Calculations on the (11-20) surface of PdSnSe2 in R-3m (7.9 Å film) with rVV10 (remark: doubtful: it includes the strain energy of another functional's geometry) yield a surface energy per unit area of 0.64 J m⁻².

Calculations on a (100)-oriented In$_{2}$BSb$_{3}$ surface in I$\bar{4}$m2, #119 (4.2 Å slab) with r²SCAN yield a surface energy per unit area of 0.37 J m⁻².

Calculations on a (001)-oriented TiAl$_{12}$ surface in Im$\bar{3}$, #204 (11.4 Å slab) with LDA (remark: doubtful: it includes the strain energy of another functional's geometry) yield a surface energy per unit area of 1.16 J m⁻².

With GGA-PBEsol, we obtain for a (010)-oriented Cd$_{4}$SSe$_{3}$ surface in C2/m, #12 (9.8 Å slab) a surface energy per unit area of 0.63 J m⁻².

Calculations on a (110)-oriented Hf$_{2}$NbGa surface in P4/mmm, #123 (7.3 Å slab) with HSE06 (remark: doubtful: it includes the strain energy of another functional's geometry) yield a surface energy per unit area of 1.92 J m⁻².

Calculations on a (001)-oriented Ti$_{2}$TaW$_{2}$Mo$_{4}$ surface in C2/m, #12 (20.1 Å slab) with HSE06 (remark: doubtful: it includes the strain energy of another functional's geometry) yield a surface energy per unit area of 2.80 J m⁻².

Calculations on a (100)-oriented NiZrGeAs surface in P4/nmm, #129 (3.7 Å slab) with MACE-MPA-0 (machine-learned potential) yield a surface energy per unit area of 1.19 J m⁻².

With optB88-vdW, we obtain for the (11-20) surface of TaMo3C2N2 in P-6m2 (5.8 Å film) (remark: doubtful: it includes the strain energy of another functional's geometry) a surface energy per unit area of 3.11 J m⁻².